Relaxed structures from a DFT study of Ru(CO)4 adsorbed on Ru(0001) precovered with 3.9 CO per nm²

They can include metastable forms and reference structures, such as a clean host or a free molecule. Learned potentials proposed many of the starting structures, and made any amorphous part.

A slab (C8O8Ru65), relaxed in rev-vdW-DF2 with the first 32 atoms held:
81
Lattice="10.8425 0 0 -5.4212 9.3898 0 0 0 25" pbc="T T F"
Ru 0 1.565 6
Ru 2.711 1.565 6
Ru 5.421 1.565 6
Ru 8.132 1.565 6
Ru -1.355 3.912 6
Ru 1.355 3.912 6
Ru 4.066 3.912 6
Ru 6.777 3.912 6
Ru -2.711 6.26 6
Ru 0 6.26 6
Ru 2.711 6.26 6
Ru 5.421 6.26 6
Ru -4.066 8.607 6
Ru -1.355 8.607 6
Ru 1.355 8.607 6
Ru 4.066 8.607 6
Ru 1.355 0.783 8.138
Ru 4.066 0.783 8.138
Ru 6.777 0.783 8.138
Ru 9.487 0.783 8.138
Ru 0 3.13 8.138
Ru 2.711 3.13 8.138
Ru 5.421 3.13 8.138
Ru 8.132 3.13 8.138
Ru -1.355 5.477 8.138
Ru 1.355 5.477 8.138
Ru 4.066 5.477 8.138
Ru 6.777 5.477 8.138
Ru -2.711 7.825 8.138
Ru 0 7.825 8.138
Ru 2.711 7.825 8.138
Ru 5.421 7.825 8.138
Ru 8.134 1.556 10.248
Ru -2.697 6.251 10.237
Ru 0.018 1.578 10.256
Ru 2.719 1.552 10.259
Ru 5.416 1.579 10.28
Ru -1.326 3.907 10.283
Ru 1.351 3.913 10.257
Ru 4.074 3.916 10.255
Ru 6.779 3.915 10.27
Ru -0.008 6.259 10.258
Ru 2.723 6.258 10.267
Ru 5.437 6.262 10.269
Ru -4.073 8.611 10.254
Ru -1.336 8.615 10.257
Ru 1.377 8.593 10.266
Ru 4.068 8.588 10.257
Ru 6.76 0.743 12.338
Ru 1.354 0.798 12.315
Ru 4.053 0.774 12.31
Ru 4.077 5.516 12.337
Ru -0.006 7.828 12.302
Ru 2.719 7.837 12.309
Ru 5.432 7.843 12.3
Ru 9.508 0.75 12.418
Ru 0.009 3.131 12.425
Ru 2.702 3.092 12.422
Ru 8.147 3.12 12.355
Ru -1.364 5.512 12.391
Ru 1.359 5.523 12.416
Ru 6.769 5.489 12.378
Ru -2.701 7.842 12.435
Ru 5.46 3.123 12.457
C -1.339 3.927 13.743
C 6.346 2.195 14.105
C 5.643 5.168 14.097
C 9.564 0.631 14.312
C 2.788 2.952 14.311
C 1.354 5.804 14.298
C -2.696 7.843 14.327
O 6.367 1.037 14.529
O 4.577 5.66 14.494
Ru 7.046 3.92 14.655
O -1.599 4.06 14.958
O 1.359 5.96 15.442
O 9.587 0.568 15.466
O 2.854 2.871 15.463
O -2.693 7.835 15.484
C 6.509 3.76 16.487
O 6.123 3.614 17.561

A slab (C8O8Ru65), relaxed in rev-vdW-DF2 with the first 32 atoms held:
81
Lattice="10.8425 0 0 -5.4212 9.3898 0 0 0 25" pbc="T T F"
Ru 0 1.565 6
Ru 2.711 1.565 6
Ru 5.421 1.565 6
Ru 8.132 1.565 6
Ru -1.355 3.912 6
Ru 1.355 3.912 6
Ru 4.066 3.912 6
Ru 6.777 3.912 6
Ru -2.711 6.26 6
Ru 0 6.26 6
Ru 2.711 6.26 6
Ru 5.421 6.26 6
Ru -4.066 8.607 6
Ru -1.355 8.607 6
Ru 1.355 8.607 6
Ru 4.066 8.607 6
Ru 1.355 0.783 8.138
Ru 4.066 0.783 8.138
Ru 6.777 0.783 8.138
Ru 9.487 0.783 8.138
Ru 0 3.13 8.138
Ru 2.711 3.13 8.138
Ru 5.421 3.13 8.138
Ru 8.132 3.13 8.138
Ru -1.355 5.477 8.138
Ru 1.355 5.477 8.138
Ru 4.066 5.477 8.138
Ru 6.777 5.477 8.138
Ru -2.711 7.825 8.138
Ru 0 7.825 8.138
Ru 2.711 7.825 8.138
Ru 5.421 7.825 8.138
Ru 1.382 8.617 10.247
Ru 2.719 1.54 10.26
Ru 0.017 1.573 10.262
Ru 5.433 1.554 10.278
Ru 8.14 1.573 10.268
Ru -1.351 3.901 10.268
Ru 1.354 3.929 10.259
Ru 4.097 3.92 10.255
Ru 6.792 3.902 10.286
Ru -2.695 6.265 10.264
Ru -0.002 6.258 10.255
Ru 2.704 6.255 10.284
Ru 5.427 6.268 10.261
Ru -4.071 8.601 10.259
Ru -1.343 8.606 10.253
Ru 4.081 8.597 10.271
Ru 1.359 0.803 12.326
Ru 4.083 0.771 12.301
Ru 6.792 0.795 12.317
Ru 2.758 3.072 12.325
Ru 8.135 3.098 12.324
Ru -1.367 5.473 12.343
Ru 1.397 5.501 12.344
Ru 4.053 5.52 12.329
Ru 2.737 7.812 12.322
Ru 5.402 7.814 12.322
Ru 9.497 0.781 12.443
Ru 5.45 3.102 12.354
Ru 0.049 3.155 12.418
Ru 6.776 5.47 12.415
Ru -2.723 7.868 12.432
Ru 0.047 7.854 12.426
C -0.182 4.418 14.132
C 3.628 3.288 14.193
C 9.398 0.728 14.33
C 6.682 5.388 14.311
C 0.239 7.939 14.308
C -2.877 8.217 14.289
O -1.143 5.071 14.518
O 4.766 3.106 14.571
Ru 1.698 3.806 14.583
O -2.964 8.427 15.424
O 9.331 0.697 15.486
O 6.629 5.346 15.463
O 0.336 7.995 15.459
C 2.143 5.161 15.844
C 1.343 2.57 15.983
O 2.454 5.979 16.589
O 1.137 1.832 16.842

A slab (C8O8Ru65), relaxed in rev-vdW-DF2 with the first 32 atoms held:
81
Lattice="10.8425 0 0 -5.4212 9.3898 0 0 0 25" pbc="T T F"
Ru 0 1.565 6
Ru 2.711 1.565 6
Ru 5.421 1.565 6
Ru 8.132 1.565 6
Ru -1.355 3.912 6
Ru 1.355 3.912 6
Ru 4.066 3.912 6
Ru 6.777 3.912 6
Ru -2.711 6.26 6
Ru 0 6.26 6
Ru 2.711 6.26 6
Ru 5.421 6.26 6
Ru -4.066 8.607 6
Ru -1.355 8.607 6
Ru 1.355 8.607 6
Ru 4.066 8.607 6
Ru 1.355 0.783 8.138
Ru 4.066 0.783 8.138
Ru 6.777 0.783 8.138
Ru 9.487 0.783 8.138
Ru 0 3.13 8.138
Ru 2.711 3.13 8.138
Ru 5.421 3.13 8.138
Ru 8.132 3.13 8.138
Ru -1.355 5.477 8.138
Ru 1.355 5.477 8.138
Ru 4.066 5.477 8.138
Ru 6.777 5.477 8.138
Ru -2.711 7.825 8.138
Ru 0 7.825 8.138
Ru 2.711 7.825 8.138
Ru 5.421 7.825 8.138
Ru 5.426 1.562 10.249
Ru 1.349 8.63 10.245
Ru 4.059 8.604 10.238
Ru 0.013 1.553 10.271
Ru 2.721 1.565 10.253
Ru 8.137 1.553 10.292
Ru -1.348 3.887 10.261
Ru 1.349 3.914 10.262
Ru 4.073 3.91 10.257
Ru 6.802 3.914 10.28
Ru 2.731 6.242 10.276
Ru 5.423 6.238 10.274
Ru -2.708 6.259 10.267
Ru 0.018 6.262 10.26
Ru -4.047 8.625 10.252
Ru -1.349 8.588 10.258
Ru 1.353 0.767 12.325
Ru 6.781 0.757 12.326
Ru 0.004 3.128 12.319
Ru 8.15 3.126 12.332
Ru 1.36 5.491 12.319
Ru -2.708 7.831 12.303
Ru 0.051 7.819 12.313
Ru 2.655 7.801 12.312
Ru 5.488 7.825 12.325
Ru 4.069 0.719 12.441
Ru 2.679 3.143 12.422
Ru 5.452 3.124 12.409
Ru -1.336 5.474 12.435
Ru 4.031 5.518 12.37
Ru 6.793 5.482 12.356
Ru 9.489 0.768 12.537
C 5.578 6.782 14.126
C 4.063 0.284 14.286
C 9.327 1.555 14.25
C 2.389 3.061 14.296
C 5.626 3.075 14.301
C -1.283 5.515 14.331
O 6.42 5.972 14.516
Ru 3.986 7.781 14.556
O 9.234 2.049 15.302
O 4.053 0.039 15.419
O 2.224 2.973 15.437
O 5.726 3.038 15.45
O -1.256 5.542 15.485
C 2.845 6.647 15.528
O 2.166 5.929 16.128
C 4.571 8.553 16.198
O 4.936 8.993 17.197

A slab (C8O8Ru65), relaxed in rev-vdW-DF2 with the first 32 atoms held:
81
Lattice="10.8425 0 0 -5.4212 9.3898 0 0 0 25" pbc="T T F"
Ru 0 1.565 6
Ru 2.711 1.565 6
Ru 5.421 1.565 6
Ru 8.132 1.565 6
Ru -1.355 3.912 6
Ru 1.355 3.912 6
Ru 4.066 3.912 6
Ru 6.777 3.912 6
Ru -2.711 6.26 6
Ru 0 6.26 6
Ru 2.711 6.26 6
Ru 5.421 6.26 6
Ru -4.066 8.607 6
Ru -1.355 8.607 6
Ru 1.355 8.607 6
Ru 4.066 8.607 6
Ru 1.355 0.783 8.138
Ru 4.066 0.783 8.138
Ru 6.777 0.783 8.138
Ru 9.487 0.783 8.138
Ru 0 3.13 8.138
Ru 2.711 3.13 8.138
Ru 5.421 3.13 8.138
Ru 8.132 3.13 8.138
Ru -1.355 5.477 8.138
Ru 1.355 5.477 8.138
Ru 4.066 5.477 8.138
Ru 6.777 5.477 8.138
Ru -2.711 7.825 8.138
Ru 0 7.825 8.138
Ru 2.711 7.825 8.138
Ru 5.421 7.825 8.138
Ru -0.015 1.568 10.244
Ru 2.696 6.261 10.249
Ru 2.724 1.567 10.263
Ru 5.434 1.559 10.258
Ru 8.133 1.558 10.27
Ru -1.352 3.919 10.261
Ru 1.377 3.91 10.278
Ru 4.078 3.91 10.259
Ru 6.78 3.916 10.262
Ru 0.005 6.243 10.27
Ru -2.691 6.26 10.255
Ru 5.418 6.256 10.277
Ru -4.061 8.586 10.266
Ru -1.357 8.61 10.261
Ru 1.362 8.606 10.264
Ru 4.07 8.59 10.279
Ru 6.791 0.746 12.314
Ru 1.276 0.782 12.328
Ru 9.455 0.763 12.303
Ru 0.022 3.14 12.321
Ru 5.443 3.121 12.338
Ru -1.337 5.471 12.321
Ru 1.332 5.457 12.323
Ru -2.681 7.831 12.324
Ru 2.699 7.843 12.317
Ru 4.056 0.788 12.385
Ru 2.689 3.1 12.372
Ru 8.156 3.101 12.428
Ru 4.016 5.496 12.428
Ru 6.802 5.495 12.412
Ru 0.008 7.811 12.443
Ru 5.412 7.825 12.35
C 4.174 2.195 14.069
C -4.37 9.329 14.207
C 8.383 2.773 14.282
C 6.926 5.549 14.308
C 3.74 5.568 14.302
C 0.058 7.756 14.333
O 5.174 2.777 14.496
Ru 2.4 1.422 14.593
O 5.798 8.388 14.572
O 8.516 2.58 15.416
O 3.592 5.612 15.449
O 6.992 5.582 15.46
O 0.094 7.72 15.489
C 1.494 2.754 15.589
C 3.019 0.609 16.21
O 0.95 3.571 16.193
O 3.382 0.123 17.186

A slab (C8O8Ru65), relaxed in rev-vdW-DF2 with the first 32 atoms held:
81
Lattice="10.8425 0 0 -5.4212 9.3898 0 0 0 25" pbc="T T F"
Ru 0 1.565 6
Ru 2.711 1.565 6
Ru 5.421 1.565 6
Ru 8.132 1.565 6
Ru -1.355 3.912 6
Ru 1.355 3.912 6
Ru 4.066 3.912 6
Ru 6.777 3.912 6
Ru -2.711 6.26 6
Ru 0 6.26 6
Ru 2.711 6.26 6
Ru 5.421 6.26 6
Ru -4.066 8.607 6
Ru -1.355 8.607 6
Ru 1.355 8.607 6
Ru 4.066 8.607 6
Ru 1.355 0.783 8.138
Ru 4.066 0.783 8.138
Ru 6.777 0.783 8.138
Ru 9.487 0.783 8.138
Ru 0 3.13 8.138
Ru 2.711 3.13 8.138
Ru 5.421 3.13 8.138
Ru 8.132 3.13 8.138
Ru -1.355 5.477 8.138
Ru 1.355 5.477 8.138
Ru 4.066 5.477 8.138
Ru 6.777 5.477 8.138
Ru -2.711 7.825 8.138
Ru 0 7.825 8.138
Ru 2.711 7.825 8.138
Ru 5.421 7.825 8.138
Ru 0.011 1.57 10.25
Ru 0.002 6.259 10.248
Ru 1.382 8.617 10.243
Ru 2.716 1.542 10.26
Ru 5.439 1.555 10.27
Ru 8.132 1.572 10.27
Ru -1.351 3.898 10.264
Ru 1.353 3.925 10.258
Ru 4.095 3.922 10.255
Ru 6.791 3.896 10.28
Ru -2.706 6.269 10.254
Ru 2.705 6.261 10.284
Ru 5.426 6.264 10.269
Ru -4.056 8.599 10.293
Ru -1.355 8.608 10.255
Ru 4.085 8.601 10.271
Ru 4.091 0.769 12.294
Ru 6.78 0.787 12.316
Ru 2.76 3.072 12.318
Ru 8.129 3.102 12.322
Ru -1.375 5.481 12.333
Ru 1.392 5.509 12.337
Ru 4.042 5.52 12.333
Ru 2.726 7.819 12.323
Ru 1.357 0.815 12.393
Ru 9.473 0.798 12.431
Ru 5.451 3.102 12.354
Ru 0.058 3.155 12.419
Ru 6.779 5.461 12.413
Ru -2.698 7.827 12.385
Ru 0.014 7.849 12.427
Ru 5.392 7.808 12.387
C -3.984 8.644 13.787
C -0.168 4.437 14.099
C 3.649 3.312 14.196
C 9.319 0.886 14.319
C 6.72 5.414 14.314
C -0.061 7.953 14.317
O -1.145 5.058 14.506
O 4.786 3.103 14.566
Ru 1.739 3.887 14.566
O -4.084 8.63 14.977
O 9.231 0.945 15.47
O 6.683 5.389 15.466
O -0.115 8.011 15.47
C 2.151 5.316 15.75
C 1.366 2.717 16.024
O 2.425 6.192 16.443
O 1.142 2.022 16.911

A slab (C8O8Ru65), relaxed in rev-vdW-DF2 with the first 32 atoms held:
81
Lattice="10.8425 0 0 -5.4212 9.3898 0 0 0 30" pbc="T T F"
Ru 0 1.565 6
Ru 2.711 1.565 6
Ru 5.421 1.565 6
Ru 8.132 1.565 6
Ru -1.355 3.912 6
Ru 1.355 3.912 6
Ru 4.066 3.912 6
Ru 6.777 3.912 6
Ru -2.711 6.26 6
Ru 0 6.26 6
Ru 2.711 6.26 6
Ru 5.421 6.26 6
Ru -4.066 8.607 6
Ru -1.355 8.607 6
Ru 1.355 8.607 6
Ru 4.066 8.607 6
Ru 1.355 0.783 8.138
Ru 4.066 0.783 8.138
Ru 6.777 0.783 8.138
Ru 9.487 0.783 8.138
Ru 0 3.13 8.138
Ru 2.711 3.13 8.138
Ru 5.421 3.13 8.138
Ru 8.132 3.13 8.138
Ru -1.355 5.477 8.138
Ru 1.355 5.477 8.138
Ru 4.066 5.477 8.138
Ru 6.777 5.477 8.138
Ru -2.711 7.825 8.138
Ru 0 7.825 8.138
Ru 2.711 7.825 8.138
Ru 5.421 7.825 8.138
Ru 8.153 1.569 10.249
Ru 1.376 3.917 10.248
Ru 5.442 6.265 10.248
Ru -1.334 8.612 10.248
Ru 0.006 1.557 10.268
Ru 2.711 1.556 10.278
Ru 5.425 1.563 10.269
Ru -1.352 3.911 10.269
Ru 4.073 3.905 10.267
Ru 6.778 3.904 10.277
Ru -2.704 6.253 10.268
Ru 0.001 6.251 10.278
Ru 2.713 6.259 10.269
Ru -4.063 8.606 10.269
Ru 1.362 8.6 10.269
Ru 4.067 8.598 10.279
Ru 1.356 0.78 12.323
Ru 4.059 0.804 12.325
Ru 9.502 0.757 12.326
Ru 2.727 3.105 12.325
Ru 5.421 3.128 12.322
Ru 8.127 3.151 12.325
Ru -1.355 5.475 12.323
Ru 1.351 5.498 12.326
Ru 6.794 5.452 12.325
Ru 0.017 7.799 12.326
Ru 2.709 7.823 12.325
Ru 5.418 7.846 12.327
Ru 6.787 0.787 12.456
Ru 0.011 3.134 12.454
Ru 4.078 5.482 12.454
Ru -2.699 7.829 12.455
C 6.704 0.814 14.343
C -0.025 3.116 14.343
C 4.074 5.46 14.341
C -2.708 7.821 14.345
O 6.638 0.834 15.5
O -0.054 3.101 15.501
O 4.07 5.441 15.5
O -2.715 7.812 15.503
O 3.844 8.524 16.345
C 3.397 8.294 17.382
O 2.42 4.919 18.234
C 2.465 6.02 18.552
Ru 2.4 7.916 18.998
C 7.413 0.422 19.124
O 7.107 1.528 19.131
C 0.796 7.559 20.014
O -0.239 7.36 20.478
